Computed values

CaBe(CO3)2 (space group C2221), gap: HSE06, wavelength: 589, thickness: 500
functional: an independent-particle absorption spectrum (r²SCAN, shifted to HSE06's gap)
calculated offset of the absorption edge above E_g: 0.61 eV
index of refraction at 589 nm: 1.53
Δn at 589 nm: 0.084